wülfingite (ZnO2H2) by r2SCAN -> net magnetization 0.00 μB per atom
trigonal cesium scandium tungsten oxide (CsScW2O8) in P-3m1 by r2SCAN -> net magnetization 0.00 μB per atom